Computed values

We ran ωB97M-V/SMD//B3LYP-D4 on the first transition state in the aqueous oxidation of the Si-C bond of Si(OSiH3)3-CH3 (a cluster model of a low-k organosilicate) by H2O2 with F⁻ (3 further explicit waters, etchant at 1 mol/L, its parts already together, multistep oxidation; at this point: Si-O forms and H transfer) and found that its Si-C WBO (bond to leaving group) is 0.81, its IAO charge on the central Si atom is 1.76 e, its intrinsic atomic orbital (IAO) charge of the departing carbon is -0.90 e and its WBI(Si–O, forming) is 0.22.
When the second transition state in the aqueous cleavage of the Si-C bond of Si(CH3)3-CH3 (a cluster model of a low-k organosilicate) by acid hydrolysis with H3O⁺ (3 further explicit waters, etchant at 1 mol/L, dissociative path; at this point: Si-O forms and H transfer) is calculated with ωB97M-V/SMD//B3LYP-D4, the Si-C WBO (bond to leaving group) is 0.10, the IAO charge on the central Si atom is 1.58 e, the intrinsic atomic orbital (IAO) charge of the departing carbon is -0.64 e and the WBI(Si–O, forming) is 0.04.